Calculated properties

When a thallium substitutional on mercury (Tl_Hg) in AgHg₂BS₄ [Pmn2₁, No. 31] (substituted fraction x = 1/8) is calculated with r²SCAN, the unit-cell parameter a is 7.791 Å, the b-axis length is 6.668 Å, the cell length c is 6.504 Å, the doped-site bond distance d_avg, averaged over the 4 nearest neighbours is 2.738 Å and the volume change per atom is 1.425 %.

When a bromine substitutional on tellurium (Br_Te) in ScTeS [Cmcm, No. 63] (substituted fraction x = 1/12) is calculated with r²SCAN, the unit-cell parameter a is 3.965 Å, the b-axis length is 14.77 Å, the cell length c is 5.253 Å, the doped-site bond distance d_avg, averaged over the 4 nearest neighbours is 2.956 Å and the volume change per atom is 0.741 %.